Calculated properties

Cu2WP2Cl2 [Fmm2], 2D slab, layer count 1; r²SCAN+D3(BJ); average nearest-neighbor distance 2.266 angstrom; height difference Δz between the highest and lowest atoms 2.772 angstrom; unit-cell parameter a 7.352 angstrom; lattice parameter b 8.054 angstrom
BeZn2S2Se [P3m1], (11-20) slab, film 5.6 angstroms in thickness; r2SCAN meta-GGA; average nearest-neighbor distance 2.197 angstrom; extent of the slab's atomic coordinates along the surface normal 4.336 angstrom; minimum distance between any two atoms 2.054 angstrom
orthorhombic NiGe, (100) slab, film 8.0 angstroms in thickness; GGA-PBEsol; average nearest-neighbor distance 2.348 angstrom; extent of the slab's atomic coordinates along the surface normal 7.188 angstrom; minimum distance between any two atoms 2.310 angstrom
Fe2Ni3 [R-3m], (10-11) slab, film 4.3 angstroms in thickness; GGA-PBEsol; average nearest-neighbor distance 2.315 angstrom; extent of the slab's atomic coordinates along the surface normal 3.494 angstrom; minimum distance between any two atoms 2.279 angstrom
MgW, film with its surfaces parallel to the (100) planes, approx. thickness 12 Å, Li instead of the outermost Mg; GGA-PBE; average nearest-neighbor distance 2.672 angstrom; height difference Δz between the highest and lowest atoms 10.33 angstrom; first-neighbor distance from a substitutional site to the film's host atoms 2.771 angstrom
Ni2SbTe2 [P6_3/mmc], 2D slab, layer count 1; rev-vdW-DF2; average nearest-neighbor distance 2.576 angstrom; height difference Δz between the highest and lowest atoms 5.198 angstrom; unit-cell parameter a 3.865 angstrom
ReFe3, film with its surfaces parallel to the (0001) planes, ~10 Å slab cut parallel to {0001} of the hexagonal parent structure, with Os occupying the outermost Fe sites; GGA-PBEsol (remark: doubtful); average nearest-neighbor distance 2.468 angstrom; height difference Δz between the highest and lowest atoms 8.297 angstrom; first-neighbor distance from a substitutional site to the film's host atoms 2.522 angstrom
ordered In0.5Ga0.5P0.5As0.5 [Pm], (010) slab, film 18.3 angstroms in thickness; GGA-PBEsol; average nearest-neighbor distance 2.420 angstrom; extent of the slab's atomic coordinates along the surface normal 17.15 angstrom; minimum distance between any two atoms 2.320 angstrom